Calculated properties

## cubic AlGa₃Mn₃Ni₉ [#221]
r2SCAN meta-GGA results
magnitude of e²qQ/h at the Ga site: 1.33 MHz
Ga NQR frequency ν_NQR (highest line): 0.666 MHz
main component V_zz of the EFG tensor at Al: 0.00 ×10²¹ V/m²

## orthorhombic Cu₃MgZr [#63]
r2SCAN meta-GGA results
magnitude of e²qQ/h at the Zr site: 24.8 MHz
Zr NQR frequency ν_NQR (highest line): 7.43 MHz

## hexagonal Ca₃MnN₃ [#176]
r2SCAN meta-GGA results
magnitude of e²qQ/h at the Mn site: 16.3 MHz
Mn NQR frequency ν_NQR (highest line): 4.90 MHz
main component V_zz of the EFG tensor at N: -1.08 ×10²¹ V/m²
EFG asymmetry parameter η at the N site: 0.94
magnitude of e²qQ/h at the N site: 0.532 MHz
N NQR frequency ν_NQR (highest line): 0.525 MHz

## TaRuRh2 [P4/mmm]
r2SCAN meta-GGA results
magnitude of e²qQ/h at the Ru site: 20.9 MHz
Ru NQR frequency ν_NQR (highest line): 6.28 MHz
main component V_zz of the EFG tensor at Rh: -2.12 ×10²¹ V/m²
EFG asymmetry parameter η at the Rh site: 0.02

## orthorhombic AlCuMg [#69]
r2SCAN meta-GGA results
magnitude of e²qQ/h at the Cu site: 18.8 MHz
Cu NQR frequency ν_NQR (highest line): 9.90 MHz
main component V_zz of the EFG tensor at Al: -2.06 ×10²¹ V/m²
EFG asymmetry parameter η at the Al site: 0.52
magnitude of e²qQ/h at the Al site: 7.32 MHz
Al NQR frequency ν_NQR (highest line): 2.09 MHz

## monoclinic LiTe₆Th₂Tl₃ [#12]
r2SCAN+rVV10 results
magnitude of e²qQ/h at the Th site: 90.0 MHz
Th NQR frequency ν_NQR (highest line): 26.8 MHz

## orthorhombic BaS₃V [#36]
r2SCAN meta-GGA results
magnitude of e²qQ/h at the V site: 11.3 MHz
V NQR frequency ν_NQR (highest line): 2.42 MHz

## triclinic BrINbSe₂ [#2]
r2SCAN+rVV10 results
magnitude of e²qQ/h at the I site: 657 MHz
I NQR frequency ν_NQR (highest line): 180 MHz
main component V_zz of the EFG tensor at Br: -25.3 ×10²¹ V/m²
EFG asymmetry parameter η at the Br site: 0.90
magnitude of e²qQ/h at the Br site: 189 MHz
Br NQR frequency ν_NQR (highest line): 106 MHz

## tetragonal CaGe₂N₄Yb [#82]
r2SCAN meta-GGA results
magnitude of e²qQ/h at the N site: 2.06 MHz
N NQR frequency ν_NQR (highest line): 1.71 MHz

## orthorhombic Ga₃LaNi₂ [#63]
r2SCAN meta-GGA results
magnitude of e²qQ/h at the Ni site: 6.62 MHz
Ni NQR frequency ν_NQR (highest line): 3.39 MHz

## NbNi14Al [P4/mmm]
r2SCAN meta-GGA results
magnitude of e²qQ/h at the Al site: 0.266 MHz
Al NQR frequency ν_NQR (highest line): 0.080 MHz

## tetragonal CuPtTi [#107]
r2SCAN meta-GGA results
magnitude of e²qQ/h at the Cu site: 10.9 MHz
Cu NQR frequency ν_NQR (highest line): 5.46 MHz

## rhombohedral Ca₃Cl₈V [#166]
r2SCAN+U+rVV10 results
magnitude of e²qQ/h at the V site: 0.117 MHz
V NQR frequency ν_NQR (highest line): 0.025 MHz

## tetragonal RhRuZr₂ [#123]
r2SCAN meta-GGA results
magnitude of e²qQ/h at the Ru site: 10.1 MHz
Ru NQR frequency ν_NQR (highest line): 3.04 MHz
main component V_zz of the EFG tensor at Rh: -1.41 ×10²¹ V/m²
EFG asymmetry parameter η at the Rh site: 0.00

## TaIr3In2 [P4/mmm]
r2SCAN meta-GGA results
magnitude of e²qQ/h at the In site: 79.9 MHz
In NQR frequency ν_NQR (highest line): 13.3 MHz

## Sc2Ni3Zn2 [R-3m]
r2SCAN meta-GGA results
magnitude of e²qQ/h at the Zn site: 14.7 MHz
Zn NQR frequency ν_NQR (highest line): 4.41 MHz